crystal & symmetry & functional & remark & compression modulus [GPa] & observed \\
\hline
Mn4ZnN3 & P63/mmc & MACE-MPA-0 (machine-learned potential) & - & 124 & - \\
monoclinic CuFePd$_{3}$ & C2/m, #12 & PET-OMat-S (machine-learned potential) & - & 177 & - \\
rhombohedral AuPd$_{2}$Sn$_{4}$ & R$\bar{3}$m, #166 & PET-OMat-S (machine-learned potential) & - & 78 & - \\
Ti2WCu & P4/mmm & EAM (force field) & doubtful: it relaxed to a cell whose proportions differ from the given one's by over 8% & 159 & - \\
tetragonal C$_{2}$Hf$_{4}$N$_{5}$Zr$_{3}$ & I4mm, #107 & SevenNet-0 (machine-learned potential) & - & 252 & - \\
trigonal Cl$_{6}$KMgSb & P312, #149 & PBEsol+D3(BJ) & doubtful: it relaxed to a cell whose proportions differ from the given one's by over 8% & 29 & - \\
orthorhombic ClO$_{2}$SbSr & Cmcm, #63 & PBEsol & - & 54 & - \\
cubic AuHf$_{3}$N & Pm$\bar{3}$m, #221 & r2SCAN & - & 186 & - \\
monoclinic Cu$_{6}$GeSc$_{2}$ & C2/m, #12 & SevenNet-0 (machine-learned potential) & doubtful: it relaxed to a cell whose proportions differ from the given one's by over 8% & 105 & - \\
trigonal PtSe$_{6}$Sn$_{2}$ & P$\bar{3}$1m, #162 & LDA & doubtful: it relaxed to a cell whose proportions differ from the given one's by over 8% & 48 & - \\
CuAl2-type NiTa$_{2}$ & - & HSE06 & - & 233 & - \\
tetragonal H$_{4}$IN & P4/nmm, #129 & PET-MAD-S 1.6+D3(BJ) (machine-learned potential) & - & 15 & H4IN (8-coordinate, Pm-3m): bulk modulus = 18.8 GPa (8-coordinate polymorph) \\